Computed values

Within PBEsol, In$_{3}$ScN$_{4}$ (Pm-3m) (remark: doubtful: it includes the strain energy of another functional's geometry) is found to have a ΔE$_{mix}$ vs. Fm-3m InN and Fm-3m ScN of 57.62 meV atom⁻¹.